Task: estimate the r2SCAN-D4//ωB97X-D3(BJ) result for the gas-phase protolysis TiBr4 + CH3CH2OH → Ti(CH3CH2O)Br3 + HBr (remark: the same calculation in ωB97M-V missed its lab check on transition metals' reaction enthalpies).
Answer: ΔH_rxn at 298 K -22.0 kJ mol⁻¹

Task: estimate the PBEsol on r2SCAN geometries result for the vanadium interstitial in Ta4N3 (I4/mmm) (ordered-vacancy NaCl-type structure) (remark: not checked against measurements).
Answer: heat of solution of V from bulk vanadium 6.04 eV

Q: What does rev-vdW-DF2 give for solid C8H24B2N2 (SMILES CC(C)(C)[NH+]1[BH2-][NH+](C(C)(C)C)[BH2-]1) (4-formula-unit primitive cell of the Pbca molecular solid)?
A: The average length of the B–N bonds is 1.603 Å, the smallest intermolecular H–H separation is 2.02 Å, the min. intermol. C-H dist. is 2.75 Å and the min. intermol. B-H dist. is 3.08 Å.

Task: estimate the transition-state theory on rev-vdW-DF2//r2SCAN+rVV10 result for the reaction O-AlMe2* + MeOH → O-AlMe(OMe)* + CH4 (co-reactant's ligand exchange; following O-H* + AlMe3 → O-AlMe2* + CH4; the grafted Al is bonded to one O and one OH of the surface) on α-cristobalite SiO2(101) with a single-silanol surface concentration of 4.9 × 10¹⁴ cm⁻² (1.63 nm² surface cell) (remark: r2SCAN+rVV10 missed its lab check on barriers).
Answer: log10 of the rate constant (s⁻¹) for reaction from the adsorbed state at 100 °C 3.3, log10 of the rate constant (s⁻¹) for reaction from the adsorbed state at 200 °C 5.2, log10 of the rate constant (s⁻¹) for reaction from the adsorbed state at 300 °C 6.4 and log10 of the rate constant (s⁻¹) for reaction from the adsorbed state at 400 °C 7.2

Task: estimate the r2SCAN+rVV10 result for a surface Pd atom (bonded to 9 Pd, and to C of the adsorbate; 0.1 Å above the adsorbate-free surface's top heavy atom; one of 4 alike) beside the adsorbed product of the step CoCp(CO)2 → Co(C5H5)(CO)* + CO* on pristine Pd(111) (surface coverage 0.95 nm⁻²) (remark: may be in another magnetic state; the product may have lower forms).
Answer: length of the shortest palladium–palladium bond 2.73 Å, longest Pd–Pd bond 2.81 Å and length of the Pd-C bond to the adsorbed species 2.05 Å

Q: What does HISS give for a Pd(Ga) center in beta-Ga2O3 (C2/m) (Ga site, CN = 6 (O), d_avg = 2.00 Å, M = 0 μB (q = +1), 1 μB (q = 0)) (remark: from an extrapolated curve; such barriers missed their lab check, and real ones can be far lower)?
A: The classical electron trapping barrier from configuration-coordinate potential energy curves, defect charge +1 before capture is 0.36 eV.

Task: estimate the ωB97M-V//ωB97X-D3(BJ) result for the reactant complex of the gas-phase silylation InCl3 + Si2Cl6 → In(SiCl3)Cl2 + SiCl4 (singlet) (remark: not checked against measurements).
Answer: ΔH_298 with respect to the isolated reactants -29.8 kJ mol⁻¹

Task: estimate the LAK on r2SCAN geometries result for InSb (space group F-43m) doped with 9.0×10²⁰ cm⁻³ Cd occupying 6.25% of the In sublattice (non-SOC calculation, ordered array of charge-neutral dopants, undoped r2SCAN+rVV10 cell parameters) (remark: not checked against measurements).
Answer: hole–dopant scattering potential (rms matrix element × cell volume) for states 0.68 Å⁻¹ apart and 0.27 eV from the band edge 77 eV Å³

Task: estimate the hybrid DFT (HSE06) result for Mg on Si's site next to interstitial F in 4H-SiC (P63mc) (4H polytype, charge 0, spin 1/2, on the quasi-cubic site of Si, about Cs symmetry, nucleus: Si with 4 C at 1.85 to 1.90 Å, 1.85 Å from the atom with the most spin, mean of 2 alike) (remark: the isotropic part lacks core polarization).
Answer: ²⁹Si Fermi contact term 28.7 MHz and ²⁹Si anisotropic hyperfine parameter b (with A∥ = a + 2b) -0.49 MHz

Q: What does optB88-vdW//rev-vdW-DF2 give for the reaction CH2CHC* + O* → CHCHC* + OH* on the Pt(111) surface (remark: the same calculation in rev-vdW-DF2 missed its lab check)?
A: The energy barrier measured from the isolated adsorbed reactants is 1.44 eV.

Q: What does DFT (r2SCAN) give for an O atom (bonded to 3 In; 3.00 Å from the defect) at an O vacancy holding two H (charge 0; as two H on metals; the missing O was bonded to 4 In; nearest metals In at 2.1 Å, In at 2.2 Å, In at 2.4 Å, In at 2.9 Å and In at 3.9 Å) in glassy In2O3 (remark: not checked against measurements; a learned potential made the glass; with the core hole its sign may differ)?
A: The initial-state chemical shift of the O 1s binding energy from its mean in the defect-free film is -0.62 eV and the initial-state O 1s core-level shift (CLS) from the same atom's binding energy in the pristine structure is 0.01 eV.

Task: estimate the r2SCAN+rVV10 on rev-vdW-DF2 geometries result for an ordered monolayer of the carboxylic acid C7H6O2 (R-COOH → RCOO* + ½ H2, R = phenyl) on pristine Cu(110) (3.72 molecules/nm², 1 per cell) (remark: not checked against measurements).
Answer: work function of the bare surface 4.55 eV

Q: What does r2SCAN+rVV10//rev-vdW-DF2 give for an adsorbed Cl atom on the Si-terminated NbSi2(10-12) surface precovered with 11.7 F atoms/nm² (1.53 nm² surface supercell) (remark: the same calculation in rev-vdW-DF2 missed its lab check on clean surfaces; the surface itself rearranges; the layer rearranges into a lower form than its reference; the layer has a lower arrangement that the search missed; may include a further rebuilding of the surface)?
A: The ΔE_ads (negative for stable adsorption) is -3.92 eV.

Q: What does DFT (r2SCAN) give for a Ga2S3 monolayer (α-In2Se3 prototype) (at +1% biaxial strain, in a form with both metals fourfold, on the polar form's lattice) (remark: not checked against measurements)?
A: The total-energy difference E − E(polar) is 54.00 meV per 5-atom cell.

Q: What does hybrid DFT (HSE06) give for an O atom (bonded to 1 H at 0.97 Å and 3 Hf at 2.15 to 2.35 Å; bonded to the added H; 4.4 Å into the amorphous Hf0.5Zr0.5O2 from the interface) at interstitial H (charge +1; 4.6 Å into the amorphous Hf0.5Zr0.5O2 from the interface) in a stack of a-Hf0.5Zr0.5O2 on a-SiO2 (remark: one small model of the interface)?
A: The net charge on O from ground-state IAO population analysis is -0.72 e.

Q: What does hybrid DFT (HSE06) give for a Co(Ti) center in anatase TiO2 (I4_1/amd) (charge 0, spin 1/2, about C2v symmetry, nucleus: Ti with 6 O at 1.92 to 2.00 Å, 3.03 Å from the atom with the most spin, mean of 2 alike) (remark: a lower, rearranged state exists)?
A: The ∫(ρ↑ − ρ↓) dV over the atom's Voronoi cell is 0.001 electrons, the s-projected spin magnetization within the atom's PAW sphere is 0.001 electrons, the p-projected spin magnetization within the atom's PAW sphere is 0.001 electrons and the N_d↑ − N_d↓ in the atom's PAW sphere is 0.001 electrons.

Task: estimate the ωB97M-V/SMD//B3LYP-D4 with 12 explicit outer waters and a learned potential's vibrations result for the aqueous conversion of [Hf(C4H6NO4)(OH)3(H2O)2] (octahedral, singlet, ligand bound by 1 carboxyl O, protonated at amine N) to [Hf(C4H5NO4)(OH)2(H2O)] (octahedral, singlet, ligand bound by 1 amine N and 2 carboxyl O) (balanced by liquid water; ligand, in any protonation state: L-aspartate) (remark: not checked against measurements; unsure by about 10 kJ/mol).
Answer: standard Gibbs free energy change at 25 °C 27.0 kJ mol⁻¹

Task: estimate the DFT (LDA) result for a (110)-stacked superlattice of perovskite-structured SrTiO3 and SrZrO3 (2/2 period, free-standing, monoclinic Pc, a_pc ≤ b_pc, one domain at 0 K, constant strain) (remark: the same calculation in r2SCAN+rVV10 missed its lab check; the cell is polar, so this may be a frozen ferroelectric's response; omits the quantum motion that keeps real SrTiO3 non-polar).
Answer: orientationally averaged static dielectric constant 54.2, zero-frequency relative permittivity along the layer normal 72.5, static dielectric tensor component ε_aa 65.2, ε_b(0) 65.2 and ε_c(0) 32.4

Task: estimate the HSE06 (relaxed in HSE06) result for interstitial O in amorphous In-Zn-O with an In/Zn atomic ratio of 1/3 (site hosting a peroxo group at defect charge 0, one O having Zn neighbors at 1.98 and 2.00 Å, its partner Zn at 1.99 Å and In at 2.14 Å) (remark: a learned potential made the glass; not checked against measurements, and a related check on crystals missed; one site in one model; includes a lasting rearrangement of the glass).
Answer: trap depth E_c − E_t (1-/0) 0.05 eV, trap depth E_c − E_t (2-/1-) 1.07 eV, trap level E_t − E_v (2-/0) 1.62 eV, acceptor ionization energy (1-/0) 2.14 eV and trap level E_t − E_v (2-/1-) 1.11 eV

Task: estimate the rev-vdW-DF2 result for the band of the skeletal bend at N bonded to two C and two Ru (mixed with the antisymmetric Ru-N stretch of N bonded to two C and two Ru; skeletal bend at Ru bonded to N and 9 Ru; the lower in wavenumber of 2 such; one mode per cell) at the reacting site after the step Ti(NMe2)4 → Ti(NMe2)3* + NMe2* on bare Ru(0001) surface (1.0 nm² supercell) (remark: not checked against measurements; the product may have lower forms).
Answer: infrared band strength per cell for out-of-plane polarisation 0.1 km/mol

Task: estimate the DFT-PBEsol result for the band of the Si-O stretch of O bonded to Ga and Si (one mode per cell) at the reacting site after the step O-H* + Si(OEt)4 → O-Si(OEt)3* + EtOH on amorphous InGaZnO4 slab bearing 6.9 OH per square nanometer of surface (1.2 nm² supercell) (remark: not checked against measurements; one small patch, and a learned potential made the glass; the product may have lower forms; rough, from few k-points).
Answer: infrared intensity per cell, sum of the two in-plane polarizations 12 km/mol

Task: estimate the rev-vdW-DF2 result for an ordered monolayer of the sulfonic acid C12H26O3S (R-SO3H → RSO3* + ½ H2, R = dodecyl) on pristine Ag(111) (4.63 molecules/nm², 1 per cell) (remark: this kind of calculation missed its lab check; such tilts were far too large).
Answer: tail tilt angle θ from the surface normal 37 °

Q: What does r2SCAN molecular dynamics give for the recoil ejection of HfF from the surface of reconstructed bare m-HfO2 (001), with O swapped for 2 F at 0.9 nm⁻² (18.98 eV outward normal kick, whole HfF moiety with shared ligands, anchored by 5 Hf-O and 1 F-Hf bonds, Hf 1.20 Å below the highest atom, 1.06 nm² cell, 0 K, 1 trajectory)?
A: The ΔE_pot at 13.65 fs is 2.10 eV, the ΔE_pot at 24.95 fs is 4.21 eV, the ΔE_pot at 39.68 fs is 6.00 eV, the ΔE_pot at 55.91 fs is 8.05 eV, the ΔE_pot at 73.56 fs is 9.72 eV and the ΔE_pot at 95.94 fs is 11.03 eV.

Task: estimate the hybrid DFT (HSE06) result for V_O near the interface of orthorhombic HfO2 with its (100) face on amorphous SiO2 (depth into orthorhombic HfO2 from interface 1: 0.7 Å) (remark: one site in one model; shallow levels aren't counted; the defect moves or rebonds away from this site).
Answer: thermodynamically stable charge state at E_F = E_VBM of orthorhombic HfO2 2 e and stable charge state with the Fermi level at the CBM of orthorhombic HfO2 -2 e